Task: estimate the r2SCAN molecular dynamics result for the recoil ejection of Br from the surface of copper (110) (clean starting surface, added bromine coverage 8.4 nm⁻²) (outward normal impulse on the bromine atom, bound to the surface via 5 copper neighbors and recessed 0.16 Å from the highest atom, recoil energy 3.157 eV, one trajectory in a 0.72 nm² cell at 0 K) (remark: may be off, as the trajectory didn't conserve energy well).
Answer: force pulling the Br atom back toward the surface at 221.01 fs 0.16 eV/Å